DFT results

## the reaction RhCp(CO)2* → Rh(CO)2* + (Cp)* on Rh(111) precovered with 5.7 CO per nm², 1.57 nm² cell
r2SCAN+rVV10//rev-vdW-DF2 results
remark: the same calculation in rev-vdW-DF2 missed its lab check on clean surfaces' barriers; DFT didn't follow the whole path; the slab's lower magnetic state isn't used
activation barrier from the adsorbed reactant: 0.70 eV
energy of the transition state relative to the gas-phase reactant: -3.22 eV